Computed values

At the HSE06 hybrid DFT level, a neutral Al-on-Ga antisite in monoclinic Fe₆Ga₂Al intermetallic [C2/m] (27 atoms per supercell) shows a DOS within ~0.4 eV of EF of 0.249 states/eV per atom, a spin polarization near EF of -21.77 %, a cell spin magnetic moment of 47.77 μB and a maximum local spin moment of 2.923 μB.